Computed values

Ru (0001), bare, reaction Ru(tmm)(CO)3 → C7H5O3Ru* + H* (by C-H scission; Ru(tmm)(CO)3 = tricarbonyl(trimethylenemethane)ruthenium) at a full inhibitor layer of benzenethiol (bound by PhSH → C6H5S* + ½ H2; 1.9 per nm²), cell footprint 1.57 nm²; rev-vdW-DF2//r2SCAN+rVV10 (remark: not checked against measurements; the inhibitors move aside, over an unknown barrier; the top may be a constrained point on the way into the layer); energy of the transition state with respect to the separated reactants: 0.70 eV; Ea from the adsorbed state: 1.21 eV; ΔE‡ shift of the TS level by the inhibitor (inhibited − uninhibited, best site on each): 3.73 eV
bare TiN(100) surface, reaction Mo(CO)6 → Mo(CO)5* + CO* at a full inhibitor layer of (dimethylamino)dimethyl(octyl)silane (bound by SiMe2(nOct)(NMe2) → SiC12H28N* + ½ H2; 1.1 per nm²), cell footprint 1.78 nm²; r2SCAN+rVV10 (remark: not checked against measurements; from a constrained structure, not a true saddle); energy of the transition state with respect to the separated reactants: -0.91 eV; Ea from the adsorbed state: 0.28 eV; ΔE‡ shift of the TS level by the inhibitor (inhibited − uninhibited, best site on each): 0.17 eV
aminated monoclinic HfO2(001) with 3.8 × 10¹⁴ cm⁻² bridging NH2 and 3.8 × 10¹⁴ cm⁻² bridging OH, reaction O-H* + MoO2Cl2 → O-MoO2Cl* + HCl, cell footprint 1.06 nm²; r2SCAN+rVV10 (remark: the slab has a lower form); d(Mo–O) of the new bond in the product: 2.22 angstrom
Cu (100), bare, reaction C5H14NSi* → CH2* + C4H12NSi* at a full inhibitor layer of (dimethylamino)trimethylsilane (bound by SiMe3(NMe2) → SiC5H14N* + ½ H2; 2.0 per nm²), cell footprint 1.01 nm²; transition-state theory on optB88-vdW//r2SCAN+rVV10 (remark: r2SCAN+rVV10 missed its lab check on layers' densities and losses; an unconfirmed saddle; with estimated vibrations); activation energy of the forward reaction from the local Arrhenius slope at 250 °C: 1.12 eV; lg(k_forward/s⁻¹) at 250 °C: 2.7; log10 of the forward rate per site in s⁻¹ at 250 °C, ignoring the reverse reaction: 2.3
low-cristobalite SiO2(101) carrying 4.9 single (non-geminal) silanols per nm², reaction O-H* + HfCp(NMe2)3 → O-Hf(C5H5)(NMe2)2* + HNMe2 (HfCp(NMe2)3 = (cyclopentadienyl)tris(dimethylamido)hafnium), in-plane cell area 1.63 nm², pressure of the gas 10 Pa; transition-state theory on optB88-vdW//r2SCAN+rVV10 (remark: r2SCAN+rVV10 missed its lab check on sticking probabilities; a lower path may exist); Arrhenius activation energy at 250 °C, relative to the adsorbed state: 0.05 eV; log10(k/s⁻¹) from the adsorbed state at 250 °C: 12.3; log10 of the backward rate constant (s⁻¹) at 250 °C: 5.4; decadic logarithm of the reaction probability per incident molecule at 250 °C: 0.0
hydroxylated w-ZnO(0001) with 5.6 bridging OH nm⁻², reaction O-H* + Hf(NMe2)4 → O-Hf(NMe2)3* + HNMe2 (Hf(NMe2)4 = tetrakis(dimethylamido)hafnium) at a full inhibitor layer of aniline (bound by aniline + OH* → C6H6N* + H2O; 4.9 per nm²), less one molecule per cell,, cell footprint 1.44 nm²; r2SCAN+rVV10 (remark: not checked against measurements; from a constrained structure, not a true saddle; its electronic state is in doubt; the polar slab has an unscreened field); energy of the transition state with respect to the separated reactants: 3.05 eV; Ea from the adsorbed state: 3.74 eV; ΔE‡ shift of the TS level by the inhibitor (inhibited − uninhibited, best site on each): 6.07 eV
amorphous Al2O3 surface bearing 7.2 OH groups per nm², reaction O-[C3H9Si]* + InCp → O-In* + [C3H9Si]C5H5 (InCp = (cyclopentadienyl)indium) at a full inhibitor layer of (dimethylamino)trimethylsilane (bound by SiMe3(NMe2) + H* → SiC3H9* + C2H7N; 2.7 per nm²), in-plane cell area 1.11 nm², pressure of the gas 10 Pa; transition-state theory on r2SCAN+rVV10 (remark: not checked against measurements; an unconfirmed saddle; one patch of a glass that a learned potential made; the slab has a lower form; with estimated vibrations); log10 of the forward prefactor in s⁻¹ at 250 °C, with the adsorbed state as the initial state: 12.5; log10(k/s⁻¹) from the adsorbed state at 250 °C: -10.5
W (110), bare, reaction [C4H9S]* + HfCpCl3 → Cl* + [C4H9S]Hf(C5H5)Cl2 (HfCpCl3 = trichloro(cyclopentadienyl)hafnium) at a full inhibitor layer of butanethiol (bound by BuSH → C4H9S* + ½ H2; 6.1 per nm²), in-plane cell area 1.48 nm², pressure of the gas 10 Pa; transition-state theory on rev-vdW-DF2//r2SCAN+rVV10 (remark: not checked against measurements; an inhibitor lifts off the surface, over an unknown barrier; from a constrained structure, not a true saddle; includes a rearrangement of the surface; the top may be a constrained point on the way into the layer; with estimated vibrations); Arrhenius activation energy at 250 °C, relative to the adsorbed state: 2.78 eV; log10(k/s⁻¹) from the adsorbed state at 250 °C: -14.6; decadic logarithm of the reaction probability per incident molecule at 250 °C: -30.7
amorphous MoO3 with 4.1 OH/nm² (model of the native oxide on Mo), reaction O-H* + HfCl4 → O-HfCl3* + HCl at a full inhibitor layer of bis(dimethylamino)dimethylsilane (bound by SiMe2(NMe2)2 + H* → SiC4H12N* + C2H7N; 2.0 per nm²), less one molecule per cell,, in-plane cell area 1.46 nm², pressure of the gas 10 Pa; transition-state theory on r2SCAN+rVV10 (remark: not checked against measurements; an unconfirmed saddle; one patch of a glass that a learned potential made; with estimated vibrations); base-10 logarithm of the per-site net rate in s⁻¹ at 150 °C, assuming no competing reactions: 4.2; base-10 logarithm of the per-site net rate in s⁻¹ at 250 °C, assuming no competing reactions: 4.1; base-10 logarithm of the per-site net rate in s⁻¹ at 350 °C, assuming no competing reactions: 4.0
a-Si3N4 with an areal density of 4.3 per nm² for NH2 and 4.3 per nm² for NH, reaction NH2* + ethanedithiol → C2H5S2* + NH3 (ethanedithiol = 1,2-ethanedithiol), in-plane cell area 1.16 nm², pressure of the gas 10 Pa; transition-state theory on optB88-vdW//r2SCAN+rVV10 (remark: not checked against measurements; its edge-sharing tetrahedra may be unusually reactive; one patch of a glass that a learned potential made; the slab has a lower form); EA (Arrhenius) for volatile product desorption at 250 °C: 0.43 eV; base-10 logarithm of the product desorption rate constant in s⁻¹ at 250 °C: 10.6
model of the native oxide film on cobalt, wurtzite CoO(0001) with bridging OH at a surface density of 5.7 nm⁻², MoO2Cl2 adsorbed on a full inhibitor layer of butylphosphonic acid (bound by BuPO3H2 → PC4H10O3* + H*; 2.8 per nm²), less one molecule per cell,, cell footprint 1.40 nm²; optB88-vdW//r2SCAN+rVV10 (remark: not checked against measurements; includes a rearrangement of the surface; this method nearly closes the oxide's gap); molecular adsorption energy (negative if bound): -2.11 eV
GaN(0001) with a mixed 3:1 OH:H2O termination, one group on every top Ga atom, reaction O-H* + HfCl4 → O-HfCl3* + HCl, in-plane cell area 1.05 nm², pressure of the gas 10 Pa; transition-state theory on rev-vdW-DF2//r2SCAN+rVV10 (remark: this method missed its lab check on sticking probabilities; a lower path may exist; includes a surface proton's move; other bonds change too; the polar slab has an unscreened field; the slab has a lower form); Arrhenius activation energy at 250 °C, relative to the adsorbed state: 0.28 eV; log10(k/s⁻¹) from the adsorbed state at 250 °C: 9.7
H-terminated 4H-SiC(0001) (one H per surface Si atom), reaction Si-H* + Hf(NEtMe)4 → Si-Hf(NEtMe)3* + HNEtMe (Hf(NEtMe)4 = tetrakis(ethylmethylamido)hafnium), in-plane cell area 1.56 nm², pressure of the gas 10 Pa; transition-state theory on optB88-vdW//r2SCAN+rVV10 (remark: not checked against measurements; on the hexagonally stacked one of this polytype's two terraces); EA (Arrhenius) for volatile product desorption at 250 °C: 0.51 eV; base-10 logarithm of the product desorption rate constant in s⁻¹ at 250 °C: 11.1